{"compound": "Zn₄As₂P", "space_group": "Fd3̄m", "method": "r2SCAN", "D(E_F) [per eV per atom]": 0.35}
{"compound": "WPtCu", "space_group": "P4/nmm", "method": "r2SCAN", "D(E_F) [per eV per atom]": 0.41}
{"compound": "YV2Ir2", "space_group": "I4/mmm", "method": "r2SCAN", "D(E_F) [per eV per atom]": 0.50}
{"compound": "La₃RhSb", "space_group": "Pnma", "method": "r2SCAN+rVV10", "D(E_F) [per eV per atom]": 0.81}
{"compound": "LaYPt₄Ge₄", "space_group": "P4mm", "method": "r2SCAN", "D(E_F) [per eV per atom]": 0.50}
{"compound": "Nb₆WAl", "space_group": "Amm2", "method": "r2SCAN", "D(E_F) [per eV per atom]": 0.75}
{"compound": "LaFeGeN", "space_group": "P4/nmm", "method": "r2SCAN", "D(E_F) [per eV per atom]": 0.33}
{"compound": "MoMnFe", "space_group": "R-3m", "method": "r2SCAN", "D(E_F) [per eV per atom]": 0.84}
{"compound": "Fe₇Ni₂", "space_group": "P3̄m1", "method": "r2SCAN", "D(E_F) [per eV per atom]": 0.58}
{"compound": "CuSeS", "space_group": "P2₁3", "method": "r2SCAN", "D(E_F) [per eV per atom]": 0.53}
{"compound": "Cu₂Ag₇", "space_group": "C2/m", "method": "r2SCAN", "D(E_F) [per eV per atom]": 0.26}
{"compound": "YZr₂Ru₃", "space_group": "P4/mmm", "method": "r2SCAN", "D(E_F) [per eV per atom]": 0.31}
{"compound": "V6MnRu", "space_group": "Amm2", "method": "r2SCAN", "D(E_F) [per eV per atom]": 0.78}
{"compound": "Pd6Ag2Ge", "space_group": "P-62m", "method": "r2SCAN", "D(E_F) [per eV per atom]": 0.33}
{"compound": "Pd₅InAl₂", "space_group": "I4/mmm", "method": "r2SCAN", "D(E_F) [per eV per atom]": 0.36}
{"compound": "La6Pt13Zn4", "space_group": "Im-3m", "method": "r2SCAN", "D(E_F) [per eV per atom]": 0.43}
{"compound": "CaSn₂", "space_group": "Cmmm", "method": "r2SCAN", "D(E_F) [per eV per atom]": 0.37}
{"compound": "Ca2CoIn8", "space_group": "P4/mmm", "method": "r2SCAN", "D(E_F) [per eV per atom]": 0.38}
{"compound": "Sr₂NiAgSn₄", "space_group": "Amm2", "method": "r2SCAN", "D(E_F) [per eV per atom]": 0.40}
{"compound": "AlRuIrO₆", "space_group": "P3̄1c", "method": "r2SCAN", "D(E_F) [per eV per atom]": 0.41}
{"compound": "MoMnCo₂", "space_group": "P4/mmm", "method": "r2SCAN", "D(E_F) [per eV per atom]": 0.69}
{"compound": "Ni₂₁Ge₂B₆", "space_group": "Fm3̄m", "method": "r2SCAN", "D(E_F) [per eV per atom]": 0.56}
{"compound": "KHg2", "space_group": "Imma", "method": "r2SCAN", "D(E_F) [per eV per atom]": 0.54}
{"compound": "Ac₄B₄Br₅", "space_group": "C2/m", "method": "r2SCAN+rVV10", "D(E_F) [per eV per atom]": 0.036}
{"compound": "YMg₄Ga₂", "space_group": "P4₂/mnm", "method": "r2SCAN", "D(E_F) [per eV per atom]": 0.44}
{"compound": "Pd₆In₅Sn", "space_group": "Cmmm", "method": "r2SCAN", "D(E_F) [per eV per atom]": 0.32}
{"compound": "Ni₂CrSe₄", "space_group": "Imma", "method": "r2SCAN", "D(E_F) [per eV per atom]": 0.40}
{"compound": "La₂HfRh₄As₃", "space_group": "P4̄m2", "method": "r2SCAN", "D(E_F) [per eV per atom]": 0.56}
{"compound": "NpMoC2", "space_group": "Pnma", "method": "r2SCAN", "D(E_F) [per eV per atom]": 0.45}
{"compound": "La₂MgHf", "space_group": "P4/mmm", "method": "r2SCAN", "D(E_F) [per eV per atom]": 0.98}
{"compound": "Zr₄RhCd", "space_group": "P4/mmm", "method": "r2SCAN", "D(E_F) [per eV per atom]": 0.69}
{"compound": "Zr2N", "space_group": "I41/amd", "method": "r2SCAN", "D(E_F) [per eV per atom]": 0.41}